[LDA] hexagonal La3Si3Sb (space group P-6m2, hexagonal), tin incorporated on the antimony sublattice, 1-in-4 replacement: energy of substitution = 0.12 eV
[LDA] trigonal copper iodide (space group P3m1, trigonal), isolated sheet, 3-layer: conduction band minimum below the vacuum level = 3.39 eV [experiment: CuI (F-43m): electron affinity = 3 eV]
[SevenNet-0 (machine-learned potential)] Ni3Au2 (space group R-3m): ΔHf = 0.17 eV per atom
[WC] InGa2AlO6 (space group R3), neutral Ga-on-In antisite, 40-atom cell, from the pure elements (remark: doubtful: it includes the strain energy of another functional's geometry): E_f = -0.87 eV